Calculated properties

CaMg₂Sb₂ (P3̄m1, #164)
functional: SevenNet-l3i5+D3(BJ) (machine-learned potential)
Voigt–Reuss–Hill shear modulus: 20.35 GPa
isotropic Young's modulus in the Voigt–Reuss–Hill (VRH) scheme: 52.83 GPa
C11: 74.13 GPa
C12: 36.16 GPa
C13: 28.12 GPa
C33: 62.63 GPa

Ge₄SSe₃ (P4/mmm, #123)
functional: DFT (PBE)
Voigt–Reuss–Hill shear modulus: 44.70 GPa
isotropic Young's modulus in the Voigt–Reuss–Hill (VRH) scheme: 107.2 GPa
C11: 117.6 GPa
C12: 51.46 GPa
C13: 8.51 GPa
C33: 161.8 GPa

Ga2Al4NAs5 (P3m1)
functional: GFN1-xTB (tight binding)
Voigt–Reuss–Hill shear modulus: 25.74 GPa
isotropic Young's modulus in the Voigt–Reuss–Hill (VRH) scheme: 68.51 GPa
C11: 105.8 GPa
C12: 56.53 GPa
C13: 38.93 GPa
C33: 127.5 GPa

Sc7InN8 (P2/m)
functional: PET-OMat-S+D3(BJ) (machine-learned potential)
Voigt–Reuss–Hill shear modulus: 145.1 GPa
isotropic Young's modulus in the Voigt–Reuss–Hill (VRH) scheme: 351.0 GPa
Poisson's ratio from the Hill-averaged bulk and shear moduli: 0.209
polycrystalline longitudinal elastic wave velocity vl: 8.951 km/s
polycrystalline shear wave velocity: 5.426 km/s
Debye characteristic temperature from elastic data: 793.1 K